Crystal	Space group	Theory	Result	measured
C6H8Cl8N4Pt	Pnnm	r2SCAN+rVV10 shifted to the HSE06 gap	refractive index extrapolated to infinite wavelength 1.85; electronic dielectric constant 3.43; n(589 nm) 1.91; Δn (long-wavelength limit) 0.169; birefringence at 589 nm 0.176; Abbe no. 19	-
trigonal AcScWO<sub>6</sub>	P-31c	r2SCAN shifted to the HSE06 gap	refractive index extrapolated to infinite wavelength 2.04; electronic dielectric constant 4.17; n(589 nm) 2.09; Δn (long-wavelength limit) 0.039; birefringence at 589 nm 0.041; Abbe no. 29	-
Pb2CeCl8	C2/m	r2SCAN+rVV10 shifted to the HSE06 gap	refractive index extrapolated to infinite wavelength 2.04; electronic dielectric constant 4.15; n(589 nm) 2.18; Δn (long-wavelength limit) 0.129; birefringence at 589 nm 0.164; photon energy at which the direct absorption coefficient reaches 1 μm⁻¹ 2.61 eV	-
monoclinic K<sub>2</sub>CeNpN<sub>4</sub>	P2/m	r2SCAN shifted to the HSE06 gap	refractive index extrapolated to infinite wavelength 2.51; electronic dielectric constant 6.32; n(589 nm) 2.74; Δn (long-wavelength limit) 0.611; birefringence at 589 nm 0.784; photon energy at which the direct absorption coefficient reaches 1 μm⁻¹ 2.48 eV	-
triclinic C<sub>12</sub>H<sub>10</sub>BrN<sub>3</sub>O<sub>2</sub>S	P-1	r2SCAN+rVV10 shifted to the HSE06 gap	refractive index extrapolated to infinite wavelength 1.95; electronic dielectric constant 3.80; n(589 nm) 2.13; Δn (long-wavelength limit) 0.692; birefringence at 589 nm 1.016; photon energy at which the direct absorption coefficient reaches 1 μm⁻¹ 2.76 eV	-
tetragonal BaHgBr<sub>4</sub>	I4<sub>1</sub>/a	r2SCAN+rVV10 shifted to the HSE06 gap	refractive index extrapolated to infinite wavelength 1.95; electronic dielectric constant 3.81; n(589 nm) 2.03; Δn (long-wavelength limit) 0.040; birefringence at 589 nm 0.049; Abbe no. 16	-
triclinic Ti<sub>2</sub>O<sub>3</sub>	P-1	r2SCAN+U shifted to the HSE06 gap	refractive index extrapolated to infinite wavelength 2.42; electronic dielectric constant 5.84; n(589 nm) 2.86; Δn (long-wavelength limit) 0.100; birefringence at 589 nm 0.431; photon energy at which the direct absorption coefficient reaches 1 μm⁻¹ 1.76 eV	Ti2O3 (R-3c): electronic permittivity = 31.2 (in the basal plane, IR reflectance oscillator fit)
rhombohedral Cs<sub>2</sub>NaTi<sub>3</sub>F<sub>12</sub>	R-3m	r2SCAN+U shifted to the HSE06 gap	refractive index extrapolated to infinite wavelength 1.48; electronic dielectric constant 2.20; n(589 nm) 1.49; Δn (long-wavelength limit) 0.048; birefringence at 589 nm 0.050; Abbe no. 61	-
RbBaPSe4	P21/m	r2SCAN+rVV10 shifted to the HSE06 gap	refractive index extrapolated to infinite wavelength 2.21; electronic dielectric constant 4.89; n(589 nm) 2.34; Δn (long-wavelength limit) 0.063; birefringence at 589 nm 0.110; photon energy at which the direct absorption coefficient reaches 1 μm⁻¹ 2.57 eV	-
monoclinic KSr<sub>2</sub>SbCl<sub>8</sub>	P2/m	r2SCAN+rVV10 shifted to the HSE06 gap	refractive index extrapolated to infinite wavelength 1.80; electronic dielectric constant 3.23; n(589 nm) 1.85; Δn (long-wavelength limit) 0.028; birefringence at 589 nm 0.023; Abbe no. 19	-
orthorhombic La<sub>2</sub>ZnSnSe<sub>5</sub>	Cmc2<sub>1</sub>	r2SCAN+rVV10 shifted to the HSE06 gap	refractive index extrapolated to infinite wavelength 3.14; electronic dielectric constant 9.86; n(589 nm) 3.78; Δn (long-wavelength limit) 0.015; birefringence at 589 nm 0.083; photon energy at which the direct absorption coefficient reaches 1 μm⁻¹ 1.52 eV	-
MnN	P-1	r2SCAN shifted to the HSE06 gap	refractive index extrapolated to infinite wavelength 3.41; electronic dielectric constant 11.7; n(589 nm) 4.70; Δn (long-wavelength limit) 0.452; birefringence at 589 nm 0.875; photon energy at which the direct absorption coefficient reaches 1 μm⁻¹ 1.89 eV	-
MgFe3(P2O7)2	P21/c	r2SCAN+U shifted to the HSE06 gap	refractive index extrapolated to infinite wavelength 1.73; electronic dielectric constant 2.99; n(589 nm) 1.75; Δn (long-wavelength limit) 0.008; birefringence at 589 nm 0.009; Abbe no. 57	-
tetragonal BaPr<sub>2</sub>ZnS<sub>5</sub>	I4/mcm	r2SCAN shifted to the HSE06 gap	refractive index extrapolated to infinite wavelength 2.49; electronic dielectric constant 6.20; n(589 nm) 2.64; Δn (long-wavelength limit) 0.028; birefringence at 589 nm 0.041; photon energy at which the direct absorption coefficient reaches 1 μm⁻¹ 3.12 eV	-
trigonal Sr<sub>2</sub>CaBi<sub>2</sub>	P-3m1	r2SCAN+rVV10 shifted to the HSE06 gap	refractive index extrapolated to infinite wavelength 3.23; electronic dielectric constant 10.4; n(589 nm) 3.85; Δn (long-wavelength limit) 0.019; birefringence at 589 nm 0.064; photon energy at which the direct absorption coefficient reaches 1 μm⁻¹ 1.19 eV	-
monoclinic NaMnP<sub>2</sub>O<sub>7</sub>	P2<sub>1</sub>	r2SCAN+U shifted to the HSE06 gap	refractive index extrapolated to infinite wavelength 1.70; electronic dielectric constant 2.91; n(589 nm) 1.75; Δn (long-wavelength limit) 0.075; birefringence at 589 nm 0.094; Abbe no. 18	-